Computed values

According to PET-OMat-S (machine-learned potential), Pd<sub>3</sub>Ir(10-10) (space group P-3m1) (film 9.4 angstroms in thickness) has a surface energy γ of 1.44 J/m^2.
At the GGA-PBEsol level, Ga<sub>3</sub>PAs<sub>2</sub>(100) (space group I-4m2) (film 7.9 angstroms in thickness) shows a surface energy γ of 0.74 J/m^2.
According to GGA-PBEsol, VHfN<sub>2</sub>(11-20) (space group P-6m2) (film 5.9 angstroms in thickness) has a surface energy γ of 2.38 J/m^2.
At the MACE-MPA-0 (machine-learned potential) level, Al<sub>4</sub>Ag(10-11) (space group R-3m) (film 7.5 angstroms in thickness) shows a surface energy γ of 0.83 J/m^2.